| Formula | Space group | Functional | ΔE_f [eV per atom] |
|---|---|---|---|
| MgLaAlO4 | I4mm | DFT-r2SCAN | -2.7 |